| formula | symmetry | case | method | remark | result |
|---|---|---|---|---|---|
| ZnIn$_8$ | I4/mmm | (100) face, slab thickness = 9.9 Å | DFT (PBEsol) | - | specific surface energy 0.50 J m⁻² |
| Hg$_3$S$_2$F$_2$ | I2$_1$3 | O substituting for F, 25% O doping | r2SCAN meta-GGA | - | net spin magnetic moment per cell 1 μ_B; maximum site-projected spin moment 0.631 μ_B |
| Sn$_2$Ge$_2$SeS$_5$ | P2$_1$ | - | rev-vdW-DF2 | - | reciprocal of the direction-averaged inverse hole effective mass 0.800 m_0; ΔH$_{mix}$ relative to SnGeSe$_3$ (P21/c) and SnGeS$_3$ (P21/c) 4.988 meV per atom |
| Sb$_4$S$_2$SeTe$_3$ | Cm | 2D slab, thickness of 2 layers | GAM | doubtful | E$_{vac}$ − E$_{VBM}$ 5.81 eV |
| SrMgLaIn | - | (110)-cut slab, thickness ~14 Å, Hg replacing the outermost In atoms | HSE06 hybrid DFT | - | calculated band gap E$_g$ 0.00 eV |
| Ag2Cu2TiS4 | I-42m | Al substituting for Ti, 1 in 4 | DFT-LDA | doubtful: the moment doesn't fit the electron count, so bands are partly filled on this k-mesh | calculated max. energy gap near E$_F$ 1.376 eV; calculated highest occupied to lowest unoccupied eigenvalue gap 0.000 eV |
| BaSr$_3$Zn$_2$ | P4mm | - | DFT (PBEsol) | - | N(E) within ~0.4 eV of E$_F$ 0.898 states/eV per atom |
| BeCdSe$_2$ | Pna2$_1$ | (100) face, slab thickness = 6.7 Å | HISS | - | calculated minimum vertical band gap 3.398 eV |
| MgMn2F6 | R-3 | - | DFT (PBEsol) | - | E$_{form}$ -2.59 eV atom⁻¹ |
| PtFeO$_2$ | - | (11-20)-cut slab, thickness ≈ 8 Å, indices referred to the ordered cell, Ni substituted for the outermost Fe | BEEF-vdW | - | work function 4.96 eV |
| TiTaCN | R3m | (11-20) face, slab thickness = 6.1 Å | r2SCAN meta-GGA | - | work function 3.76 eV |
| Y$_6$Ge$_2$BiTe$_3$ | C2/m | neutral antisite Bi on the Ge sublattice, 36-site supercell, all Δμ = 0 relative to the elemental phases | HSE06 hybrid DFT | doubtful: it includes the strain energy of another functional's geometry | defect formation energy 0.15 eV |
| Ca$_4$Au$_2$Ge | R-3m | Na substituting for Ca (5-fold site), 6.25% Na doping | r2SCAN meta-GGA | - | N(E) within ~0.4 eV of E$_F$ 0.333 states/eV per atom |
| MoSn$_5$ | I4/mcm | neutral antisite Mo on the Sn sublattice (9-fold site), molybdenum-rich, 24 atoms/cell | optB88-vdW | doubtful: it includes the strain energy of another functional's geometry | defect formation energy 1.85 eV |
| AlInSe$_2$ | Cm | - | HSE06+D3(BJ) | doubtful: it includes the strain energy of another functional's geometry | ΔH$_{mix}$ relative to InSe (R3m) and AlSe (R3m) -15.25 meV per atom |
| FeAuZn | P4/nmm | Mo substituting for Fe, 1 in 8 | r2SCAN+rVV10 | doubtful | net spin magnetic moment per cell 18.57 μ_B |